Cu2Se3 (P-1) / r²SCAN+rVV10 / formation enthalpy: -0.11 eV atom⁻¹
monoclinic GaIn2Mg (P2_1/m) / DFT (r2SCAN) / formation enthalpy: -0.08 eV atom⁻¹
MnRhAl2 (P4/mmm) / DFT (r2SCAN) / formation enthalpy: -0.71 eV atom⁻¹
monoclinic ordered RhAs0.8P0.2 (P2_1/c) / r²SCAN+rVV10 / formation enthalpy: -0.35 eV atom⁻¹